Simulation summary

| formula | space group | system | theory | remark | net spin on all the Al atoms [electrons] | net spin on all the H atoms [electrons] | net spin on all the O atoms [electrons] | net spin on all the Si atoms [electrons] |
|---|---|---|---|---|---|---|---|---|
| α-Al2O3 | R-3c | Si on Al's site next to interstitial H, charge +1, spin 1/2, about C1 symmetry | DD-PBE0 on HSE06 geometries | this charge is never the stable one | 0.01 | 0.67 | 0.32 | 0.00 |